| Formula | System | Theory | Remark | ΔE_ads (negative means binding) [eV] |
|---|---|---|---|---|
| Si(OEt)4 adsorbed on TiN(111), with a full layer of O in the places of the next N | molecular adsorbate, areal density 0.68 nm⁻² | vdW-DF2 | not checked against measurements; an idealized termination; a bond of the surface opens | -2.14 |